Calculated properties

At the RPBE//rev-vdW-DF2 level, W(CH3)2* + H* -> W(CH3)* + CH4* on W (110) (remark: this method puts whole depositions too far uphill) shows a reaction energy (each species adsorbed separately) of 0.55 eV.
At the r²SCAN+rVV10 level, the reaction NH2* + H* → NH3(g) (recombinative desorption) at two neighbouring top atoms (Al-NH2 and Ga-H) on H-passivated GaN(0001), except at the reaction site (H on 3 of every 4 surface atoms, 1.05 nm² slab cell) (remark: not checked against measurements) shows a reaction energy (to the separated products) of 3.17 eV, a reaction energy (to the adsorbed products, before desorption) of 0.97 eV and a desorption energy of the gaseous product of 2.20 eV.